First-principles data

| Formula | System | Functional | Remark | Result |
|---|---|---|---|---|
| a-SiC:H with 42 at.% H (modeled as Si40C44H60) | reaction Si-CH3 + CH3OH → Si-OCH3 + CH4 of one molecule with one Si-CH3 bond, at one 1.89 Å bond picked for a low product, with the attacked Si bonded to 4 C, and the leaving C to 3 H and 1 Si at angles of 104°, 109° and 122° to the bond, with the molecule beside it, before it reacts | r2SCAN+rVV10 | the glass is a bond-switching model | q_Bader(attacked Si) 2.78 e; AIM charge on the departing carbon atom -0.69 e; partial charge (Bader) on the molecule's O -1.20 e; QTAIM charge of the transferred H atom 0.61 e |
| amorphous-phase Si4O5N2 | reaction Si-O + HBr → Si-Br + H-O of one molecule with one Si-O bond, at the TS for a typical Si–O bond with length 1.66 Å and Si–O–Si angle 93°, attacked Si having 3 O and 1 N neighbors, leaving O having 2 Si | r2SCAN+rVV10 | a learned potential made the glass; the attacked bond doesn't fully break | q_Bader(attacked Si) 3.18 e; AIM charge on the departing oxygen atom -1.51 e; partial charge (Bader) on the molecule's Br -0.56 e; QTAIM charge of the transferred H atom 0.48 e |
| amorphous-phase Zn2SiO4 | reaction Si-O + CH3OH → Si-OCH3 + H-O of one molecule with one Si-O bond, at one 1.58 Å bond picked for a low transition state, with the attacked Si bonded to 4 O, and the leaving O to 1 Si and 1 Zn at an angle of 136° to the bond, before the molecule comes | r2SCAN+rVV10 | a learned potential made the glass | q_Bader(attacked Si) 3.22 e; AIM charge on the departing oxygen atom -1.50 e |
| amorphous SiCN:H dielectric whose H atomic fraction is 21% (represented by Si46N32C26H28) | reaction Si-C + H2 → Si-H + H-C of one molecule with one Si-C bond, one bond picked for low TS energy, initial length 2.09 Å, attacked Si coordination: 2 N + 2 C, leaving C coordination: 1 H + 3 Si (101°, 111°, 129° to the bond), values for the product | r2SCAN+rVV10 | the glass is a bond-switching model | q_Bader(attacked Si) 2.93 e; AIM charge on the departing carbon atom -1.46 e; atoms-in-molecules (AIM) net charge of the molecule's attacking hydrogen -0.67 e; QTAIM charge of the transferred H atom 0.09 e |
| amorphous-phase Si2N2O | reaction Si-O + H2S → Si-SH + H-O of one molecule with one Si-O bond, product state for one representative 1.61 Å bond, attacked Si coordinated to 1 O and 3 N, leaving O coordinated to 2 Si at 163° to that bond | r2SCAN+rVV10 | a learned potential made the glass; other bonds change too | q_Bader(attacked Si) 2.97 e; AIM charge on the departing oxygen atom -1.45 e; partial charge (Bader) on the molecule's S -0.88 e; QTAIM charge of the transferred H atom 0.63 e |
| amorphous Si40O70 (SiOₓ, x = 1.75) | reaction Si-Si + HBr → Si-Br + H-Si of one molecule with one Si-Si bond, at one 2.32 Å bond picked as typical, with the attacked Si bonded to 3 O and 1 Si, and the leaving Si to 2 O and 2 Si at angles of 106°, 106° and 117° to the bond, before the molecule comes | r2SCAN+rVV10 | the glass is a bond-switching model | q_Bader(attacked Si) 2.26 e; AIM charge on the departing silicon atom 1.89 e |
| amorphous silicon nitride with excess silicon and 13 at.% incorporated H (SiN:H, simulated as Si52N56H16) | reaction Si-H + NH3 → Si-NH2 + H2 of one molecule with one Si-H bond, at one 1.49 Å bond picked for a low transition state, with the attacked Si bonded to 2 H and 2 N, and the leaving H to 1 Si, at the transition state | r2SCAN+rVV10 | the glass is a bond-switching model; other bonds change too | q_Bader(attacked Si) 3.01 e; AIM charge on the departing hydrogen atom -0.49 e; partial charge (Bader) on the molecule's N -1.57 e; QTAIM charge of the transferred H atom 0.35 e |
| a-SiO2 after densification | reaction Si-O + HCl → Si-Cl + H-O of one molecule with one Si-O bond, one 1.62 Å bond taken as typical, in a 137° Si–O–Si linkage with 4 O on the attacked Si and 2 Si on the leaving-group O, reactant state with the molecule nearby | r2SCAN+rVV10 | the glass is a bond-switching model | q_Bader(attacked Si) 3.27 e; AIM charge on the departing oxygen atom -1.63 e; partial charge (Bader) on the molecule's Cl -0.46 e; QTAIM charge of the transferred H atom 0.43 e |